Li6O2Te in Fd-3m | r2SCAN meta-GGA | formation energy: -1.7 eV/atom
GeISbTe2 in R-3m, No. 166 | r2SCAN+rVV10 | barrier height for layer gliding: 1.33 meV Å⁻² | interlayer slip barrier (harder-to-shear interface if there are two): 2.23 meV Å⁻²
B2MgO5Rb2 in C2, No. 5 | r2SCAN meta-GGA | cell volume per atom: 17 Å3/atom
potassium yttrium gold oxide KY2AuO4 in P-3m1, No. 164, (0001) surface plane | r2SCAN meta-GGA | IP: 1.2 eV
zirconium oxide Zr4O3 in R-3m, No. 166 | r2SCAN meta-GGA | cell volume per atom: 16 Å3/atom
Ho-Pt compound Ho5Pt3 in P63/mcm, No. 193 | r2SCAN meta-GGA (remark: 4f moments left out) | net magnetization: 0.0 μB/atom
thallium lutetium tungsten oxide Tl3Lu3WO12 in R3, No. 146 | HSE06 hybrid DFT | calculated electronic band gap: 3.2 eV
barium bismuth oxide BaBi2O6 in P-31m, No. 162 | an optimally tuned hybrid (PBE-based) | tuned short-range Fock exchange fraction α: 19.9 % | mean-square spread of the Wannier orbital chosen for optimal tuning: 3.09 Å²
delafossite AlCuO2 in R-3m, No. 166 | r2SCAN+rVV10 | formation energy: -2.3 eV/atom
lanthanum tungsten oxide La2W3O12 in C2/c, No. 15 | r2SCAN meta-GGA | formation energy: -2.9 eV/atom [lab value: formation enthalpy = -4540 kJ/mol]
Zr8O3N in C2/m, neutral N vacancy, N-rich | r2SCAN meta-GGA | formation energy E_f: 4.0 eV
FIPt2Sb2Sr3 in R3m, No. 160 | r2SCAN+rVV10 | bulk modulus B0: 54 GPa
PrRh4Hg2B2 in P6/mmm | r2SCAN meta-GGA | cell volume per atom: 16 Å3/atom
STeZn2 in I-42d, No. 122 | r2SCAN+rVV10 | modulus of rigidity (G): 30 GPa | Young modulus: 78 GPa
Ge3Na3O14Si2Ta in P1, No. 1 | r2SCAN meta-GGA | modulus of rigidity (G): 47 GPa | Young modulus: 117 GPa
molybdenum iron silicide Mo19FeSi40 in C222, No. 21 | r2SCAN meta-GGA | mass density: 6.26 g/cm³ | E_hull (compound itself excluded from the hull): 53 meV atom⁻¹ | cohesive energy of the solid: 5.38 eV/atom | density of states at the Fermi energy: 0.12 per eV per atom
magnesium beryllium carbide MgBeC in P63/mmc, No. 194 | r2SCAN meta-GGA | cell volume per atom: 10 Å3/atom
barium copper germanide BaCuGe in Pnma, No. 62 | r2SCAN meta-GGA | net magnetization: 0.0 μB/atom
magnesium rhodium iridium oxide MgRhIr2O8 in Immm, No. 71, (010) surface plane, slab: large | r2SCAN meta-GGA | energy of adsorption of OH (r²SCAN meta-GGA): 0.43 eV
strontium nickel oxide Sr4Ni3O10 in Pbca, No. 61 | HSE06 hybrid DFT | calculated electronic band gap: 2.2 eV
MoSSe in P-6m2, No. 187 | r2SCAN meta-GGA | bulk modulus B0: 38 GPa
Cu2GeSe4Sr in I-42m, No. 121 | r2SCANh | formation energy: -0.8 eV/atom
Ba13W10O39 in R-3m | r2SCAN meta-GGA | cell volume per atom: 14 Å3/atom
CsBa7Ir12O36(O2) in P1 | r2SCAN meta-GGA (remark: the magnetic order is undecided) | net magnetization: 0.0 μB/atom